Simulation summary

LiYP2Se6 (P-31c) was studied in r²SCAN+D4, where its formation energy per atom equals -0.88 eV atom⁻¹.
Within GGA-PBEsol, CaCdZn (P-6m2) is found to have a formation energy per atom of -0.28 eV atom⁻¹.
Within r²SCAN, NaSnSb (P63mc) is found to have a formation energy per atom of -0.32 eV atom⁻¹.
Within r²SCAN, VW2AlB4 (Pmmm) (no spin) is found to have a formation energy per atom of -0.48 eV atom⁻¹.
NaBa2Ta3O10 (I-4m2) was studied in r²SCAN, where its formation energy per atom equals -3.14 eV atom⁻¹.
orthorhombic CdSnSeBr2 (Pnma) was studied in r²SCAN+rVV10, where its formation energy per atom equals -0.79 eV atom⁻¹.
triclinic NbPdP8 (P-1) was studied in r²SCAN, where its formation energy per atom equals -0.06 eV atom⁻¹.
tetragonal Mg4RhAu (I4/mcm) was studied in GGA-PBE, where its formation energy per atom equals -0.43 eV atom⁻¹.